Calculated properties

DFT (r2SCAN) gives niobium-doped R3m InGaZnO4 with a dopant concentration of 3.1×10²¹ cm⁻³ (25% of the gallium sites) (non-SOC calculation, crystal with distinct Ga and Zn layers, ordered array of charge-neutral dopants, local symmetry Cs, undoped lattice constants from r2SCAN) (remark: the same calculation in HSE06 missed its lab check; another form is close in energy, and other methods may prefer it; dopant states pin the Fermi level, so the carrier count is an estimate) a calculated change in the gap between the host-like VBM and CBM on doping of 0.193 eV.
DFT (r2SCAN) predicts that 1/2[1-10](111) slip in ScN (Fm-3m, no. 225) has a Burgers vector magnitude of the slip of 3.180 Å.
hybrid DFT (HSE06) gives an O vacancy holding one H in amorphous In-Zn oxide (In:Zn = 1:1) (mean over sites) (remark: a learned potential made the glass; not checked against measurements; in r2SCAN it would probably ionise first at some sites) a lowest activation energy for one-step transfer of H from metal to oxygen forming OH, charge +1 of 1.24 eV.
scalar-relativistic r2SCAN predicts that a neutral Kr atom interacting with a neutral Bi atom in vacuum (pair potential normalized to the Coulomb repulsion of the bare nuclei, lowest electronic state obtained) (remark: not checked against measurements) has an interatomic screening function at 0.35 Å separation of 0.0829, an interatomic screening function at 0.4 Å separation of 0.0655, an interatomic screening function at 0.45 Å separation of 0.0519, an interatomic screening function at 0.5 Å separation of 0.0412, an interatomic screening function at 0.6 Å separation of 0.0271 and an interatomic screening function at 0.7 Å separation of 0.0187.
r2SCAN on HSE06 geometries gives Al on Hf's site next to a vacancy of O in monoclinic HfO2 (P21/c) (charge +2, spin 1/2, on the O site with 3 Hf at a mean 2.08 Å, about C1 symmetry, nucleus: Hf with 7 O at 2.03 to 2.26 Å, 4.32 Å from the atom with the most spin) a spin density integrated over the atom's Voronoi cell of 0.004 electrons.
HISS gives molecular N2 at an interstitial site in a-InGaZnO4 generated with a cooling rate of 3 K/ps (avg. of sites next to voids, EC − EF = 0, ref. N2(g)) (remark: a learned potential made the glass; not checked against measurements; without dispersion) an energy of formation for charge state 0 of 1.22 eV.
ωB97X-D3(BJ) predicts that gaseous YH⁺ (doublet, cation of: yttrium monohydride) has an yttrium–hydrogen distance of 1.866 Å.
DFT (r2SCAN) gives interstitial O at the metastable form of the coincidence interface of Al3Sc(111) with N-terminated wurtzite AlN(000-1) (area per solute 1.16 nm², supercell with 4:13 surface cells, rotation angle 13.9°, in-plane strains in AlN of 3.2% and 3.2%) (remark: not checked against measurements; an idealized interface, with no sites tried inside the AlN; the clean interface may be only metastable) a segregation energy at the most stable site, relative to an interstitial site in bulk Al3Sc (negative = favourable) of -2.13 eV.